First-principles data

When diffusion of ruthenium in bulk iridium is calculated with RPBE (remark: the same calculation in r2SCAN missed its lab check), the energy of substitutional Ru above the most favourable Ru configuration there is 0.00 eV.